Calculated properties

Calculations on atomic F on the N-terminated ε-TaN(10-11) surface (1.2 F atoms/nm², most stable site) with rev-vdW-DF2 yield a largest shift in a host atom's position of 0.15 Å and a host-lattice distortion energy E_dist of 0.26 eV. With rev-vdW-DF2, we obtain for the transition state for diffusion of B into the Si-terminated NbSi2(10-12) surface (1.0 B atoms/nm², between its most stable site up to 2.15 Å deep and that 2.15 to 4.3 Å deep) (remark: the saddle leads to a state with a displaced host atom) a largest shift in a host atom's position of 1.33 Å and a host-lattice distortion energy E_dist of 2.78 eV. With rev-vdW-DF2, we obtain for subsurface interstitial O under the Ru(10-10) surface (the most weakly bound atom of an adsorbed layer of 14.4 O atoms/nm² (10 per cell), with the others left on the surface, most stable site 2.15 to 4.3 Å deep) a max. host atom displacement (combined effect of all O in the cell) of 0.41 Å and a total strain energy of the substrate in the simulation cell, arising from all its O atoms of 3.34 eV. Calculations on the transition state for diffusion of H into the Mo/Si-terminated tetragonal MoSi2(110) surface (H at 1.9 at./nm², between its strongest binding sites on the surface and within 2.15 Å below it) with rev-vdW-DF2 yield a largest shift in a host atom's position of 0.43 Å and a host-lattice distortion energy E_dist of 0.45 eV.